{"compound": "ZnSnO3", "space_group": "R32, no. 155", "system": "Cl_O (site 2 of 2), on 1 of 24 sublattice sites", "method": "DFT (PBE)", "lattice parameter a [Å]": 5.391, "c-axis lattice parameter [Å]": 14.77, "average bond length at the dopant site (4 nearest neighbors) [Å]": 2.529, "per-atom volume change ΔV/V_0 [%]": 4.780}
{"compound": "FeCoB", "space_group": "Fmmm, no. 69", "system": "Mn_Fe, on 1 of 12 sublattice sites", "method": "DFT (PBEsol)", "D(E) averaged from about 0.4 eV below to about 0.4 eV above E_F [states/eV per atom]": 0.880, "spin polarisation of the electronic states near the Fermi level [%]": -23.73, "total spin magnetic moment of the cell [μB]": 31.69, "maximum local spin moment [μB]": 1.788}
{"compound": "IrCu5Al4", "space_group": "C2/m, no. 12", "system": "(010) surface, 8.0 Å thin film", "method": "DFT (PBE)", "D(E) averaged from about 0.2 eV below to about 0.2 eV above E_F [states/eV per atom]": 0.434}
{"compound": "TiPtNiAl3", "space_group": "Amm2, no. 38", "system": "(010) surface, 3.9 Å thin film", "method": "WC", "D(E) averaged from about 0.2 eV below to about 0.2 eV above E_F [states/eV per atom]": 0.759}
{"compound": "Cd2MgHgS2Se2", "space_group": "Pm, no. 6", "method": "HSE03", "computed E_g [eV]": 1.51}
{"compound": "spinel MnRh2O4", "method": "DFT (PBE)", "maximum local spin moment [μB]": 4.585}
{"compound": "fcc Fe", "space_group": "Fm-3m", "system": "(001) surface, 5.2 Å film", "method": "PW91", "remark": "not the ground state", "D(E) averaged from about 0.2 eV below to about 0.2 eV above E_F [states/eV per atom]": 0.985, "spin polarisation of the electronic states near the Fermi level [%]": -49.15, "maximum local spin moment [μB]": 2.716}
{"compound": "6R-CaSi2", "space_group": "R-3m", "experiment": "a = 3.855, c = 30.6 Å (C12)", "method": "DFT (PBEsol)", "lattice parameter a [Å]": 3.856, "c-axis lattice parameter [Å]": 29.77}